Simulation summary

Crystal, System, Method, Remark, Result
the Σ7 (21-30) twin boundary in WC-type TaN, -, r²SCAN, not checked against measurements; a lower structure may exist, work of separation 4.87 J/m²
the (42-61) twin boundary in hcp Ru, -, PBEsol, not checked against measurements, work of separation 5.50 J/m²
fcc Ir(111)/Si (6.9 atoms/nm²)/fcc Ir(111) interface, "listed from the bottom up, close-packed rows parallel, the two leads aligned", r²SCAN, this method missed its lab check; an idealized interface, work of separation (at the weakest cut) 4.17 J/m²
Σ3 (112)[1-10] symmetric tilt grain boundary in bcc Ta, -, r²SCAN, not checked against measurements, work of separation 5.55 J/m²
Σ3 (112)[1-10] symmetric tilt grain boundary in fluorite NiSi2, -, PBEsol, not checked against measurements, work of separation 2.47 J/m²
twin boundary on (32-53) in hcp Zr, -, RPBE, not checked against measurements; a lower structure may exist; may depend on the cell's size, work of separation 2.62 J/m²
"CSL Σ3 asymmetric tilt grain boundary (7 7 -11)/(-5 -5 13), common axis [1-10], in fcc rhodium", -, PBEsol, not checked against measurements, work of separation 4.41 J/m²
Σ99 (7 7 10)[1-10] symmetric tilt grain boundary in bcc W, -, r²SCAN, not checked against measurements, work of separation 5.21 J/m²
bcc Mo(110)/Mo(110) interface with 3.6 × 10¹⁴ B atoms/cm² between the two sides, "listed from the bottom up, close-packed rows parallel", PBEsol, the same calculation in r2SCAN missed its lab check; an idealized interface, work of separation (at the weakest cut) 5.79 J/m²
the Σ19 (331)[1-10] symmetric tilt grain boundary in L12 Al3Sc, -, r²SCAN, not checked against measurements, work of separation 1.96 J/m²
the Σ5 (110)/(7-10)[001] asymmetric tilt grain boundary in fcc Cu, -, RPBE, not checked against measurements; the cut leaves faces that lie above the crystal's plain ones, work of separation 1.97 J/m²
symmetric Σ19 [1-10] tilt boundary on (116) planes in CsCl-type IrAl, -, r²SCAN, not checked against measurements, work of separation 4.13 J/m²
(213) twinning boundary in β-phase Sn, -, PBEsol, not checked against measurements; a lower structure may exist; may depend on the cell's size, work of separation 0.82 J/m²
fcc Au Σ17 [1-10](223) symmetric tilt GB, -, r²SCAN, not checked against measurements; the work of separation may be too high, work of separation 1.62 J/m²
(11-25) twin boundary in WC-type MoP, -, r²SCAN, not checked against measurements; may not be converged, work of separation 2.76 J/m²
"TiSi2(001)/O/TiSi2(001) sandwich structure (C54 TiSi2, 28.8 O atoms per nm²)", "listed from the bottom up, close-packed rows parallel, with a the shortest axis and c the longest", RPBE, the same calculation in r2SCAN missed its lab check; an idealized interface; a lower structure may exist, work of separation (at the weakest cut) 0.65 J/m²